DFT results

Compound; Symmetry; Theory; Bulk modulus [GPa]
Cu1 In1 S4 Sc2; R3m; r²SCAN; 62
O6 Rb2 Sb1 Ta1; Fm-3m; r²SCAN; 185
V2C (vanadium hemicarbide); P-3m1; r²SCAN; 236
As3 Ga4 Li1 Te2; I-4m2; r2SCAN+rVV10; 52
C8 F18 Li18 Mn4 Ni3 O24 Zn1; P-1; r²SCAN; 95
SiTe4; P-4; r2SCAN+rVV10; 18
ZnGe2Cl6; P-31m; r²SCAN; 14
As2 Ba1 Ir2; I4/mmm; r²SCAN; 96
L21 Ru2HfSn; -; r2SCAN+rVV10; 224
Cu1 O5 Pd4; Cccm; r2SCAN+U; 177
Ca1 N2 O2 Sc3; Cmmm; r²SCAN; 182
Ba4CdSb3O12; Im-3m; PBEsol; 133